compound	space group	system	method	result
RhTi2	I4/mmm	Sb_Ti center, 1 in 18	r2SCAN meta-GGA	substitution energy E_sub 0.1 eV
La2Cu4P3	I-4m2	-	DFT (PBEsol)	mean atomic volume 17 Å³/atom